Si-centred dangling bond with mixed Si₂Ge back-bonding in HfO2/SiO2/Si0.5Ge0.5(001) strained to Si, 0.6 Å into the Si0.5Ge0.5 from interface 4, the lower (001) face of Si0.5Ge0.5 against SiO2, total charge +1, reaction: Si-H + H in a bond of the channel → bare Si + H2
functional: HISS
remark: one path at one site in one model; the same calculation in HSE06 missed its lab check
energy of the initial configuration referenced to the lone neutral dangling bond, a free H2 molecule and a hole at the Si0.5Ge0.5 VBM: 0.04 eV
activated-complex energy relative to an isolated uncharged dangling bond, H2 in vacuum and a hole at the Si0.5Ge0.5 valence-band top: 0.89 eV
energy of the final state with respect to the bare neutral dangling bond, a free H2 molecule and a hole at the Si0.5Ge0.5 valence band maximum: 0.55 eV